Pb2ZrTiO6 (P4/mmm) was studied in r2SCAN meta-GGA (remark: doubtful: it includes the strain energy of another functional's geometry), where its ΔE_f equals -2.6 eV per atom.